PBEsol predicts that TaBe2 (space group Fd-3m) (r2SCAN structure) has a ρλ at constant λ of 15.9 ×10⁻¹⁶ Ω m².

r²SCAN+rVV10 gives H2S adsorbed on a free monolayer of WS2 (coverage 0.72 per nm², intact) an adsorbate net charge from Bader analysis of 0.00 e and an adsorption-induced vacuum level shift of -0.06 eV.

PBEsol ΔSCF on r²SCAN+rVV10 geometries predicts that an F atom (bonded to Ge) of intact adsorbed GeF4 on adsorbate-free Cu(111) (areal coverage of 1.14 per square nanometer) (remark: not checked against measurements; at best metastable, as a reacted form is lower) has a F 1s binding energy shift relative to F bonded to Ge in gas-phase GeF4 (work function of the adsorbate-free surface added) of -4.94 eV.

LAK + Boltzmann transport with a constant mean free path predicts that CoHf2P (space group P21/m) (at the r2SCAN equilibrium geometry, lattice constants ordered b < a < c) (remark: not checked against measurements) has a transverse orbital magnetoresistance Δρ/ρ at Bλ = 100 T nm (averaged over three axes) of 0.79 %, a transverse orbital magnetoresistance Δρ/ρ at Bλ = 1000 T nm (averaged over three axes) of 20 %, an orbital LMR at B × MFP = 100 T nm (mean of three axes) of 0.39 % and an orbital LMR at B × MFP = 1000 T nm (mean of three axes) of 8.8 %.

HISS gives trivalent Si center back-bonded to two N atoms and one O atom near the Si(001)/Si2N2O interface (3.5 Å into the amorphous Si2N2O from interface 1, total charge +1, reaction: among the atoms of Si-H + H on an anion, a step that breaks O-H and forms H-H) (remark: one path at one site in one model; a more direct path may be much lower; the H2 is bound to the site; not checked against measurements) a forward reaction barrier of 0.76 eV.

PBEsol + Kubo-Greenwood gives a-Al3Li (melt-quenched, static structure) (remark: the same calculation in r2SCAN missed its lab check on glasses; a learned potential made the glass) a ρ0 of 45.4 uOhm cm.

ωB97M-V//ωB97X-D3(BJ) gives the gas-phase dissociative ionization e⁻ + InMe3(thf) → InMe2(thf) + CH3⁺ + 2 e⁻ (thf: tetrahydrofuran) (remark: not checked against measurements) a thermodynamic threshold (T = 0 K) of 12.60 eV.

r2SCAN predicts that thallium-doped SiGe (F-43m) with a dopant concentration of 7.3×10²⁰ atoms/cm³ (3.12% of the silicon replaced) (neutral dopants arranged periodically in an ordered alloy, fixed undoped r2SCAN cell, without spin-orbit interaction) (remark: not checked against measurements) has a host-core-aligned shift of the valence band maximum (VBM) with doping of 0.205 eV, a Bloch character retained by the valence band edge of 84 %, a Tl contribution to the valence band maximum of 6.5 %, a shift of the conduction band minimum on doping, referenced to the host atomic cores of 0.051 eV, a CBM spectral weight of 97 % and a proportion of the CBM wavefunction residing on Tl of 1.1 %.

r²SCAN molecular dynamics gives one impact of a neutral 35 eV Ar atom on bare monoclinic HfO2(-111) (incident along the normal, aimed at a point 0.1 Å from the middle of the widest gap between the top atoms, on a line that passes 0.30 Å from O 2.0 Å below the top and 1.78 Å from Hf 1.5 Å below the top, slab at 0 K, at the moment of the greatest force on the projectile) (remark: one trajectory, not a mean) a force F exerted on the projectile of 30.7 eV/Å, an internuclear distance between the projectile and the closest O atom of 1.56 angstrom, a projectile depth below the topmost host atom (negative if above) of 0.78 angstrom and an E_kin,proj of 11.90 eV.

LAK on r²SCAN geometries predicts that an O atom (bonded to 2 In and 1 Zn; 3.00 Å from the defect) at an O vacancy (charge 0; the missing O was bonded to 1 In and 2 Zn; nearest metals In at 1.8 Å, Zn at 1.8 Å, Zn at 2.2 Å, Zn at 2.8 Å and In at 3.4 Å) in amorphous In-Ga-Zn-O (In:Ga:Zn = 1:1:2) (remark: such values missed their lab check; a learned potential made the glass) has a nuclear quadrupole coupling constant C_Q of ¹⁷O of 5.29 MHz.

LAK gives Ni12Lu2P7 (space group P-6) (cell and coordinates from the r²SCAN meta-GGA) a ballistic-limit conductance per cross-sectional area, current crossing the (0001) plane of 0.422 ×10¹⁵ S/m², a ballistic-limit conductance per cross-sectional area, current crossing the (10-10) plane of 0.162 ×10¹⁵ S/m², a ballistic-limit conductance per cross-sectional area, current crossing the (11-20) plane of 0.164 ×10¹⁵ S/m² and a ballistic-limit conductance per cross-sectional area, current crossing the (10-11) plane of 0.389 ×10¹⁵ S/m².

RPBE ΔSCF on r²SCAN+rVV10 geometries gives a Cl atom (bonded to Si, and to Ti of the surface; Cl-Si 2.47 Å, Cl-surface Ti 2.43 Å; one of 3 alike) of intact adsorbed Si2Cl6 on pristine TiN(100) (areal coverage of 0.86 per square nanometer) (remark: not checked against measurements; partly dissociated, with a bond stretched by over 18%) a Cl 2p3/2 binding energy shift relative to Cl bonded to Si in gas-phase Si2Cl6 (work function of the adsorbate-free surface added) of -5.25 eV.

PBEsol gives decohesion between adjacent (100) planes in iron (Fe) (space group Im-3m) (cut across the 1.39 Å interlayer gap) an areal density of broken bonds of 77.2 per nm² and a longitudinal stiffness coefficient C_nnnn along the plane normal n of 329 GPa.

HSE06 on r²SCAN geometries gives an O atom (bonded to 1 In and 3 Zn at 1.98 to 2.24 Å) in non-crystalline In-Zn oxide of metal composition In:Zn = 1:2 (quenched sample no. 2, free of defects) (remark: such values missed their lab check; a learned potential made the glass) a nuclear quadrupole coupling constant C_Q of ¹⁷O of 1.27 MHz.

r2SCAN gives a threefold-coordinated Si with a dangling bond and three Si neighbours near the interface of SiO2 with Si0.75Ge0.25(001) pseudomorphically strained to Si (0.8 Å into the Si0.75Ge0.25 from interface 2, total charge 0, reaction: Si-H + H2O → Si-OH + H2) (remark: one path at one site in one model; not checked against measurements) an energy of the initial state with respect to a lone neutral passivated site and a free H2O molecule of 0.24 eV, a transition state (TS) energy with the non-interacting neutral passivated defect and H2O gas molecule as the reference of 1.46 eV and an energy of the final configuration relative to an isolated uncharged passivated centre and one H2O molecule in vacuum of 0.04 eV.

r2SCAN predicts that La-doped polar orthorhombic Hf0.5Zr0.5O2 (Pca2₁) with La on 12.5% of cation sites and charge-compensating vacancies on 3.12% of O sites (mechanically free, single Hf14Zr14La4O62 SQS, monodomain, long axis as 1, polarization as 3, sign of P taken from the fluorite reference) (remark: not checked against measurements) has a piezoelectric constant e31 of -1.66 C/m², a piezoelectric constant e32 of -1.69 C/m², a piezoelectric constant e15 of 0.01 C/m² and a piezoelectric constant e24 of 0.50 C/m².